When Mg₂CdC₃N₆ in C2/m, monoclinic is calculated with rVV10 (remark: doubtful: it includes the strain energy of another functional's geometry), the E_mix (ref. MgCN₂ and CdCN₂, both R3̄m) is 5.083 meV per atom.
We ran HSE06 on MgCd2C3N6 in C2/m (remark: doubtful: it includes the strain energy of another functional's geometry) and found that its E_mix (ref. MgCN₂ and CdCN₂, both R3̄m) is 4.450 meV per atom.